First-principles data

1. β-Si3N4 [No. 176], C(Si)-V(N) associate, N site with 3 Si ligands, mean bond length 1.74 Å, net spin moment 0 μB when the charge is -1 and 1 μB when it is -2, metastable geometry at charge -1: DD-r2SCAN configuration-coordinate difference ΔQ between the q = -1 and q = -2 equilibrium geometries 1.01 amu^½ Å, maximum displacement of any atom between the q = -1 and q = -2 geometries 0.12 angstrom